DFT results

Q: What does r²SCAN+rVV10 give for Ga$_{2}$Te$_{5}$ in I4/m?
A: The volumetric mass density is 5.87 g/cm3, the decomposition energy (negative if stable) is -15 meV/atom and the cohesion energy is 2.94 eV per atom.
In the lab, it shows a density of 5.85 g/cm³ (tetragonal).